First-principles data

formula	case	functional	remark	result
non-crystalline In–Ga–Zn oxide with [In]:[Ga]:[Zn] = 10:1:1	O atom (bonded to 4 In; to 3 In without the defect; 2.90 Å from the defect) at interstitial H (charge +1; as a hydroxyl; nearest metals In at 2.5 Å, In at 2.6 Å, In at 2.8 Å, In at 2.9 Å and In at 2.9 Å)	r2SCAN meta-GGA	such values missed their lab check; a learned potential made the glass; the structure isn't a minimum in HSE06; includes a lasting rearrangement of the glass	C_Q (e²qQ/h) of ¹⁷O -3.22 MHz; asymmetry ηQ of the quadrupole coupling tensor 0.41
non-crystalline In-Ga oxide of metal composition In:Ga = 1:1	O atom (bonded to 1 In and 2 Ga; 2.87 Å from the defect) at an O vacancy (charge 0; the missing O was bonded to 1 In and 3 Ga; nearest metals In at 1.5 Å, Ga at 1.6 Å, Ga at 2.7 Å, Ga at 2.7 Å and Ga at 3.1 Å)	HSE06 on r²SCAN geometries	such values missed their lab check; a learned potential made the glass; includes a lasting rearrangement of the glass	C_Q (e²qQ/h) of ¹⁷O 5.13 MHz
low-density a-InGaZnO4 model with ρ = 5.24 g·cm⁻³	O atom (bonded to 1 In, 1 Ga and 1 Zn at 1.86 to 2.15 Å), no defects, quench #7	r2SCAN meta-GGA	such values missed their lab check; a learned potential made the glass	C_Q (e²qQ/h) of ¹⁷O 3.36 MHz; asymmetry ηQ of the quadrupole coupling tensor 0.87
non-crystalline In–Ga–Zn oxide with [In]:[Ga]:[Zn] = 1:4:1	O atom (bonded to 3 Ga and 1 Zn at 1.84 to 2.29 Å), no defects, quench #2	LAK on r²SCAN geometries	such values missed their lab check; a learned potential made the glass; the sign means little, as η is near 1	C_Q (e²qQ/h) of ¹⁷O 2.71 MHz
non-crystalline In–Ga–Zn oxide with [In]:[Ga]:[Zn] = 2:1:1	O atom (bonded to 3 In; 3.81 Å from the defect) at an O vacancy holding one H (charge -1; as H on metal; the missing O was bonded to 3 In and 1 Zn; nearest metals In at 2.0 Å, In at 2.1 Å, Zn at 2.3 Å, In at 2.5 Å and Zn at 3.3 Å)	LAK on r²SCAN geometries	such values missed their lab check; a learned potential made the glass; it may ionize in a larger cell; metals trap two of the electrons, and in HSE06 such forms are almost never as stable as charge +1; includes a lasting rearrangement of the glass	C_Q (e²qQ/h) of ¹⁷O 3.41 MHz
non-crystalline In–Ga–Zn oxide with [In]:[Ga]:[Zn] = 3:2:1	O atom (bonded to 4 In at 2.12 to 2.30 Å), no defects, quench #2	r²SCAN with semicore states	such values missed their lab check; a learned potential made the glass	C_Q (e²qQ/h) of ¹⁷O -2.21 MHz
non-crystalline In-Zn oxide of metal composition In:Zn = 1:1	O atom (bonded to 3 In at 2.01 to 2.12 Å), no defects, quench #4	r2SCAN meta-GGA	such values missed their lab check; a learned potential made the glass	C_Q (e²qQ/h) of ¹⁷O 4.69 MHz; asymmetry ηQ of the quadrupole coupling tensor 0.38
non-crystalline In–Ga–Zn oxide with [In]:[Ga]:[Zn] = 4:2:3	O atom (bonded to 2 In, 1 Ga and 1 Zn; 3.90 Å from the defect) at an O vacancy holding one H (charge -1; as H on metal; the missing O was bonded to 2 In and 1 Ga; nearest metals In at 1.9 Å, In at 2.1 Å, Ga at 2.9 Å, In at 3.1 Å and Ga at 3.2 Å)	HSE06 on r²SCAN geometries	such values missed their lab check; a learned potential made the glass; it may ionize in a larger cell; metals trap two of the electrons, and in HSE06 such forms are almost never as stable as charge +1; includes a lasting rearrangement of the glass	C_Q (e²qQ/h) of ¹⁷O 2.51 MHz
non-crystalline In–Ga–Zn oxide with [In]:[Ga]:[Zn] = 5:1:3	O atom (of a hydroxyl; neighbours In at 2.21 Å (which has 6 O), In at 2.33 Å (6 O), In at 2.44 Å (5 O); H at 1.005 Å; 1.01 Å from the defect) at interstitial H (charge +1; as a hydroxyl; nearest metals In at 2.5 Å, In at 2.6 Å, In at 2.7 Å, In at 2.7 Å and In at 3.0 Å)	LAK on r²SCAN geometries	such values missed their lab check; a learned potential made the glass	C_Q (e²qQ/h) of ¹⁷O -4.11 MHz; asymmetry ηQ of the quadrupole coupling tensor 0.44
non-crystalline In-Zn oxide of metal composition In:Zn = 1:5	O atom (bonded to 1 In and 3 Zn; 2.25 Å from the defect) at interstitial H (charge +1; as a hydroxyl; nearest metals Zn at 2.4 Å, Zn at 2.4 Å, Zn at 2.6 Å, Zn at 2.7 Å and Zn at 2.7 Å)	HSE06 on r²SCAN geometries	such values missed their lab check; a learned potential made the glass	C_Q (e²qQ/h) of ¹⁷O 3.14 MHz
non-crystalline In–Ga–Zn oxide with [In]:[Ga]:[Zn] = 3:1:2	O atom (bonded to 2 In and 1 Ga at 1.85 to 2.07 Å), no defects, quench #5	LAK on r²SCAN geometries	such values missed their lab check; a learned potential made the glass	C_Q (e²qQ/h) of ¹⁷O 4.23 MHz
amorphous In-Ga-Zn oxide (In:Ga:Zn = 1:3:2)	O atom (bonded to 1 In, 2 Ga and 1 Zn at 1.91 to 2.34 Å), defect-free, quenched sample 4	HSE06 on r²SCAN geometries	such values missed their lab check; a learned potential made the glass; the sign means little, as η is near 1	C_Q (e²qQ/h) of ¹⁷O -2.06 MHz
non-crystalline In-Zn oxide of metal composition In:Zn = 1:3	O atom (bonded to 1 In and 3 Zn at 1.96 to 2.32 Å), no defects, quench #2	LAK on r²SCAN geometries	such values missed their lab check; a learned potential made the glass	C_Q (e²qQ/h) of ¹⁷O -2.00 MHz
non-crystalline In-Ga oxide of metal composition In:Ga = 2:1	O atom (bonded to 3 In and 1 Ga at 1.94 to 2.42 Å), no defects, quench #2	LAK on r²SCAN geometries	such values missed their lab check; a learned potential made the glass	C_Q (e²qQ/h) of ¹⁷O -1.20 MHz
non-crystalline In–Ga–Zn oxide with [In]:[Ga]:[Zn] = 1:3:6	O atom (bonded to 2 Ga and 2 Zn; 3.11 Å from the defect) at an O vacancy (charge 0; the missing O was bonded to 1 In and 2 Zn; nearest metals Zn at 1.6 Å, Zn at 1.7 Å, In at 1.9 Å, Zn at 3.0 Å and Zn at 3.0 Å)	LAK on r²SCAN geometries	such values missed their lab check; a learned potential made the glass	C_Q (e²qQ/h) of ¹⁷O -2.17 MHz
amorphous In-Ga-Zn oxide (In:Ga:Zn = 1:1:2)	O atom (bonded to 1 In, 1 Ga and 2 Zn at 1.86 to 2.26 Å), defect-free, quenched sample 2	LAK on r²SCAN geometries	such values missed their lab check; a learned potential made the glass	C_Q (e²qQ/h) of ¹⁷O -3.32 MHz